DFT results

Zn2Hg5Se2Te5 [Cm] / r²SCAN50 / calculated largest eigenvalue gap in the neighborhood of the Fermi level: 2.012 eV / calculated HOMO-LUMO gap: 2.012 eV
intermetallic Mg6Ir2Rh [P-3m1] / PET-OMAD-S (machine-learned potential) / cell volume per atom: 16.3 Å3/atom
GeSb2Te4 [R3m], sheet, 1 layer / DFT-LDA (remark: doubtful) / ionisation energy: 5.28 eV
Sn6B3O9BrCl2 [R3] / MGGAC / hole effective mass (harmonic mean over directions): 1.003 m_0